Compound & Space group & Method & Shortest distance from Ge to another atom [Å] \\
\hline
germanium carbide & Pm & r2SCAN & 1.922 \\